When NH$_{4}$InBr$_{2}$ (space group P-42m, #111) is calculated with r²SCAN+rVV10, the calculated bandgap is 2.81 eV.

When AgNbO$_{3}$ (silver metaniobate) (space group Pmc2$_{1}$, #26) is calculated with HSE06 hybrid DFT, the calculated bandgap is 3.16 eV. As measured, AgNbO3 (phase not stated) has a band gap of 2.86 eV.

When CsOH (space group P3m1) is calculated with HSE06 hybrid DFT, the calculated bandgap is 4.75 eV.

When AuNNi₃ (space group Pm3̄m) is calculated with r2SCAN meta-GGA, the calculated bandgap is 0.00 eV.

We ran r2SCAN meta-GGA on KNaTa2S4 (space group P-3m1) and found that its calculated bandgap is 0.88 eV.

When Na$_{2}$Ca$_{2}$NCl$_{3}$ (space group R-3m, #166) is calculated with HSE06 hybrid DFT, the calculated bandgap is 3.28 eV.

When PtS (platinous sulfide) (space group P4$_{2}$/m, #84) is calculated with r²SCAN+D4, the calculated bandgap is 0.48 eV. In the lab, PtS (tetragonal, B17, P42/mmc) shows an optical gap of 0.8 eV (polycrystal).

We ran HSE06 hybrid DFT on CsRbSe (space group P4/nmm) and found that its calculated bandgap is 2.77 eV.

When calcium metaborate-I is calculated with HSE06 hybrid DFT, the calculated bandgap is 7.23 eV.

We ran r2SCAN meta-GGA on CsGaSbBr$_{7}$ (space group Cm, #8) and found that its calculated bandgap is 3.14 eV.

We ran HSE06 hybrid DFT on ThIrSb (space group P-62m, #189) and found that its calculated bandgap is 0.00 eV.

We ran HSE06 hybrid DFT on SrAs (space group P6$_{3}$/mmc, #194) and found that its calculated bandgap is 0.60 eV.